Calculated properties

one Ge interstitial in porous carbon-doped oxide (SiCOH) with a methyl-to-Si ratio of 2/3, most stable site in each amorphous cell, cell-averaged
functional: HSE06 on r2SCAN geometries
remark: not checked against measurements; the glass is a bond-switching model
(+2/+1) double donor level above the valence band: 2.25 eV
(+1/0) donor level above the valence band: 2.43 eV

low quartz (SiO2), Al-Sn pair (Al_{Si}–Sn_{Si}), total magnetic moment 2 μB for q = +1 and 1 μB for q = 0, metastable configuration at q = 0
functional: HSE06
(+1/0) donor level above the valence band: 0.17 eV
(+1/0) donor level below the conduction band: 7.65 eV

alpha-Al2O3, Fe interstitial (Fe_{i}), μ_tot(q = -1) = 1 μB, μ_tot(q = -2) = 2 μB
functional: HISS
remark: one charge is never the lowest (negative U); the spin is unsure; this method missed its lab check
(−1/−2) double acceptor level above the valence band: 7.91 eV
(−1/−2) double acceptor level below the conduction band: 1.54 eV

α-GaN, F-Mg pair (F_{N}–Mg_{Ga}), lowest-energy configuration for each charge state
functional: HSE06
remark: not checked against measurements
(+1/−1) transition level above the valence band: 3.07 eV
pressure coefficient of ε(+1/-1) − E_V: 0 meV/GPa
∂(E_CBM − ε(+1/-1))/∂P: 38 meV/GPa

interstitial Ir in a-SiCN:H with 21 at.% H, most stable site in each amorphous cell, cell-averaged
functional: r2SCAN+rVV10 on r2SCAN geometries
remark: not checked against measurements; the glass is a bond-switching model; the guest binds to a flaw of the glass in some cells; inside a band
(+3/+1) transition level above the valence band: -0.19 eV

an extra Fe atom in organosilicate glass (SiCOH) with one methyl group to each Si, mean over cells' lowest sites
functional: r2SCAN+rVV10 on r2SCAN geometries
remark: not checked against measurements; the glass is a bond-switching model
(+2/+1) double donor level above the valence band: 1.77 eV
(+1/0) donor level above the valence band: 3.15 eV
(0/−1) acceptor level above the valence band: 4.96 eV

rhombohedral Bi2Se3 in R-3m, Fe on Bi's site
functional: r2SCAN+rVV10 with HSE06 band edges
remark: spin-orbit coupling matters here, and is left out; less sure for a partly filled d or f shell; this method missed its lab check
(0/−1) acceptor level above the valence band: 0.61 eV
(0/−1) acceptor level below the conduction band: 0.20 eV

4H-SiC in P63mc, vacancy-H pair (V_{C}–H_{i}), C_h site, net magnetic moment 0 μB at q = +3 and 1 μB at q = +2, not the lowest-energy form but a metastable one at q = +3
functional: r2SCAN
remark: one charge is never the lowest (negative U); this method missed its lab check
(+3/+2) triple donor level above the valence band: 0.40 eV
(+3/+2) triple donor level below the conduction band: 2.20 eV

gallium aluminum phosphide GaAl3P4 in P-43m, H incorporated on the P sublattice (H_{P}), alloy with ordered site occupancies
functional: G0W0@r2SCAN + r2SCAN relaxation energies
remark: not converged with the cell's size; not checked against measurements
(+2/0) transition level above the valence band: 1.17 eV

c-In2O3, Te incorporated on the O sublattice (Te_{O}), lowest-energy configuration for each charge state
functional: DD-r2SCAN
remark: not checked against measurements
(+2/0) transition level above the valence band: 2.68 eV
pressure coefficient of ε(+2/0) − E_V: 9 meV/GPa
∂(E_CBM − ε(+2/0))/∂P: 26 meV/GPa

monoclinic HfO2 in P21/c, La on Hf's site next to interstitial H, in its lowest form at each charge
functional: r2SCAN
remark: one charge would lose its carrier to a band; not checked against measurements
(+1/0) donor level above the valence band: -0.06 eV
pressure coefficient of ε(+1/0) − E_V: 4 meV/GPa
∂(E_CBM − ε(+1/0))/∂P: 2 meV/GPa

B1 N1 in F-43m, B interstitial (B_{i}), μ_tot(q = +2) = 1 μB, μ_tot(q = +1) = 0 μB
functional: HISS
remark: one charge is never the lowest (negative U); this method missed its lab check
(+2/+1) double donor level above the valence band: 1.46 eV
(+2/+1) double donor level below the conduction band: 5.19 eV

beta-Si3N4 in P63/m, Si-Si pair (Si_{N}–Si_{N}), lowest-energy configuration for each charge state
functional: r2SCAN
remark: its two charges lie on unlike sites or axes; not checked against measurements
(0/−2) transition level above the valence band: 4.30 eV
pressure coefficient of ε(0/-2) − E_V: -30 meV/GPa
∂(E_CBM − ε(0/-2))/∂P: 44 meV/GPa

rutile SnO2, Ga incorporated on the Sn sublattice (Ga_{Sn}), μ_tot(q = 0) = 1 μB, μ_tot(q = -1) = 0 μB
functional: HSE06
(0/−1) acceptor level above the valence band: 0.69 eV
(0/−1) acceptor level below the conduction band: 2.17 eV

Si-for-S substitution in a freestanding monolayer of GaS
functional: r2SCAN+rVV10
remark: such values missed their lab check
(0/−1) acceptor level above the valence band: 1.76 eV
(0/−1) acceptor level below the conduction band: 1.05 eV
(0/-1) charge transition level relative to the vacuum level: -4.74 eV
(−1/−2) double acceptor level above the valence band: 2.96 eV
(−1/−2) double acceptor level below the conduction band: -0.16 eV
(-1/-2) charge transition level relative to the vacuum level: -3.53 eV

rhombohedral YOF in R-3m, Be on Y's site
functional: r2SCAN with HSE06 band edges
remark: the host's gap may be too narrow; the carriers probably lie mostly on the host's atoms; this method missed its lab check
(+1/−1) transition level above the valence band: 1.44 eV
(+1/−1) transition level below the conduction band: 5.20 eV

indium aluminum arsenide InAl3As4 in P-43m, Sr incorporated on the In sublattice (Sr_{In}), alloy with ordered site occupancies
functional: HSE06
remark: not checked against measurements
(+1/0) donor level above the valence band: 0.12 eV
(+1/0) donor level below the conduction band: 2.03 eV
(0/−1) acceptor level above the valence band: 0.49 eV
(0/−1) acceptor level below the conduction band: 1.66 eV

Al4 As1 Sb3 in P-43m, La incorporated on the Al sublattice (La_{Al}), alloy with ordered site occupancies
functional: G0W0@r2SCAN + r2SCAN+rVV10 relaxation energies
remark: not converged with the cell's size; spin-orbit coupling matters here, and is left out; less sure for a partly filled d or f shell; a charge may not be stable; not checked against measurements
(+1/0) donor level above the valence band: -0.04 eV

Ge4 S3 Se1 in P-1, Cr interstitial (Cr_{i}), alloy with ordered site occupancies
functional: r2SCAN+rVV10 with HSE06 band edges
remark: a lower state may be missing; less sure for a partly filled d or f shell
(+2/+1) double donor level above the valence band: 0.56 eV
(+2/+1) double donor level below the conduction band: 1.05 eV
(+1/0) donor level above the valence band: 0.99 eV
(+1/0) donor level below the conduction band: 0.63 eV
(0/−1) acceptor level above the valence band: 1.34 eV
(0/−1) acceptor level below the conduction band: 0.28 eV

YAl3N4 in Cm, vanadium (V, which isn't a vacancy) on Y's site, an ordered alloy
functional: r2SCAN with HSE06 band edges
remark: less sure for a partly filled d or f shell; the host's gap may be too narrow; this method missed its lab check
(+2/+1) double donor level above the valence band: 1.68 eV
(+2/+1) double donor level below the conduction band: 2.03 eV
(+1/0) donor level above the valence band: 2.69 eV
(+1/0) donor level below the conduction band: 1.02 eV

magnesium zinc selenide MgZn3Se4 in P-43m, Na incorporated on the Zn sublattice (Na_{Zn}), alloy with ordered site occupancies
functional: HSE06
remark: a lower state may be missing; a charge may not be stable; the host's gap may be too narrow; not checked against measurements
(+1/0) donor level above the valence band: 0.03 eV
(+1/0) donor level below the conduction band: 2.61 eV
(0/−1) acceptor level above the valence band: 0.20 eV
(0/−1) acceptor level below the conduction band: 2.44 eV

C1 N4 Si2 in Aea2, Re incorporated on the C sublattice (Re_{C})
functional: HSE06
remark: spin-orbit coupling matters here, and is left out; less sure for a partly filled d or f shell; a charge may not be stable; the host's gap may be too narrow
(+1/0) donor level above the valence band: 2.32 eV
(+1/0) donor level below the conduction band: 3.47 eV
(0/−1) acceptor level above the valence band: 2.53 eV
(0/−1) acceptor level below the conduction band: 3.25 eV

an extra Rh atom in amorphous Hf2Si2O5N2, mean over cells' lowest sites
functional: HSE06 on r2SCAN geometries
remark: not checked against measurements; a learned potential made the glass; charge or spin leaves the guest in some cells
(+3/+2) triple donor level above the valence band: 1.34 eV

Cl adatom defect in free-standing monolayer BiOCl
functional: HSE06
remark: such values missed their lab check
(0/−1) acceptor level above the valence band: 1.27 eV
(0/−1) acceptor level below the conduction band: 2.50 eV
(0/-1) charge transition level relative to the vacuum level: -6.91 eV

hafnium zirconium oxide HfZrO4 in Cmmm, Pd interstitial (Pd_{i})
functional: G0W0@r2SCAN + r2SCAN relaxation energies
remark: a lower state may be missing; less sure for a partly filled d or f shell; an unsure finite-size correction; the host's gap may be too narrow; not converged with the cell's size; not checked against measurements
(+4/+3) transition level above the valence band: 1.36 eV

zinc-blende AlP in F-43m, Pt on Al's site
functional: r2SCAN with HSE06 band edges
remark: spin-orbit coupling matters here, and is left out; less sure for a partly filled d or f shell; a charge may not be stable
(+2/+1) double donor level above the valence band: 0.20 eV
(+2/+1) double donor level below the conduction band: 2.08 eV
(−1/−2) double acceptor level above the valence band: 2.21 eV
(−1/−2) double acceptor level below the conduction band: 0.07 eV

zinc-blende AlAs in F-43m, Al-on-As antisite defect (Al_{As}), μ_tot(q = +2) = 2 μB, μ_tot(q = +1) = 3 μB
functional: HISS
remark: one charge is never the lowest (negative U); this method missed its lab check
(+2/+1) double donor level above the valence band: 0.20 eV
(+2/+1) double donor level below the conduction band: 2.18 eV

Aurivillius-phase SrBi2Ta2O9 in Cmc21, Hf on Sr's site
functional: HSE06 + a hydrogenic model with r2SCAN's band mass
remark: spin-orbit coupling matters here, and is left out; less sure for a partly filled d or f shell; the host's gap is unsure
(+2/+1) double donor level above the valence band: 3.76 eV
(+2/+1) double donor level below the conduction band: 0.00 eV
(+1/0) donor level above the valence band: 3.76 eV
(+1/0) donor level below the conduction band: 0.00 eV

an extra Mn atom in amorphous HfO2, mean over cells' lowest sites
functional: r2SCAN
remark: not checked against measurements; a learned potential made the glass; an electronic state is unsure; charge or spin leaves the guest in some cells
(+2/+1) double donor level above the valence band: 3.22 eV

cubic ZnTe, Pt incorporated on the Zn sublattice (Pt_{Zn})
functional: r2SCAN+rVV10 with HSE06 band edges
remark: spin-orbit coupling matters here, and is left out; less sure for a partly filled d or f shell
(0/−1) acceptor level above the valence band: 1.06 eV
(0/−1) acceptor level below the conduction band: 1.27 eV
(−1/−2) double acceptor level above the valence band: 1.74 eV
(−1/−2) double acceptor level below the conduction band: 0.59 eV

hafnon (HfSiO4), Sn incorporated on the Hf sublattice (Sn_{Hf}), μ_tot(q = -1) = 1 μB, μ_tot(q = -2) = 0 μB
functional: HSE06
remark: one charge is never the lowest (negative U)
(−1/−2) double acceptor level above the valence band: 5.05 eV
(−1/−2) double acceptor level below the conduction band: 2.19 eV

Zn4SeS3 in P-43m, Te on S's site, an ordered alloy
functional: DD-RSH-CAM
remark: a charge may not be stable; not converged with the cell's size
(+2/+1) double donor level above the valence band: 0.17 eV
(+2/+1) double donor level below the conduction band: 3.53 eV
(+1/0) donor level above the valence band: 0.36 eV
(+1/0) donor level below the conduction band: 3.35 eV